Calculated properties

- rock-salt ScSe [Fm-3m], Ti substituting for Sc, 1 in 16: GGA-PBEsol density of states within about 0.4 eV of the Fermi energy 0.655 states/eV per atom, spin polarisation near the Fermi level 1.61 %
- Co5Ag3 [P2/m], neutral Co vacancy (site 2 of 3), 32-atom cell, Ag-rich: SevenNet-l3i5 (machine-learned potential) ΔEf 1.96 eV
- V₂Mn₃CoSi₂(112̄0) slab [R3m], thickness t = 3.9 Å: GGA-PBEsol (remark: doubtful) E_surf 2.83 J m-2
- MgZr₃N [Pm3̄m], As substitutional on N (As_N), 1/8 substitution: r²SCAN unit-cell parameter a 4.589 Å, average distance from the impurity site to the 6 nearest atoms 2.493 Å, relative variation of the volume per atom 4.718 %
- Be₁₂Pd [I4/mmm], neutral vacancy on the Pd sublattice (V_Pd), 52-atom simulation cell, Be-rich chemical potentials: r²SCAN ΔEf 2.99 eV
- Cr₂ZnC [P6₃/mmc], neutral vacancy on the C sublattice (V_C), calculated in a cell of 32 atoms: GGA-PBEsol (remark: doubtful) net spin magnetization integrated over the cell 2.295 Bohr magnetons, largest atomic spin magnetic moment 0.343 Bohr magnetons
- Cu₃O₂F₂ [P2₁/c]: r²SCAN cell volume per atom 11.4 Å³/atom
- ordered Sc₀.₂In₀.₆Ga₀.₂N(112̄0) slab [R3m], thickness t = 6.9 Å: r²SCAN+rVV10 E_surf 1.69 J m-2